First-principles data

- one added water molecule (whole or as two hydroxyls) in amorphous Ga-Zn oxide (Ga:Zn = 1:2), at a site beside a void where it rests at charge 0 as two hydroxyls, with O bonded to Zn at 1.98 Å, Zn at 2.00 Å, Zn at 2.11 Å, and O bonded to Zn at 1.89 Å, Zn at 1.94 Å, Zn at 2.22 Å: HSE06 hybrid DFT (remark: a learned potential made the glass; not checked against measurements, and a related check on crystals missed; one site in one model) total energy of the two-hydroxyl configuration minus that of the molecular configuration -0.72 eV